| crystal | space group | system | theory | remark | result |
|---|---|---|---|---|---|
| 1T-nickel ditelluride | P-3m1, trigonal | - | PBE+D3(BJ) | - | density of states N(E) averaged over approximately EF ± 0.4 eV 0.522 states/eV per atom |
| (0 0 1) orthorhombic ordered W0.6Mo0.4Si2 surface | Fmmm, orthorhombic | 11.3 Å film | r2SCAN+rVV10 | doubtful | density of states N(E) averaged over approximately EF ± 0.2 eV 0.364 states/eV per atom |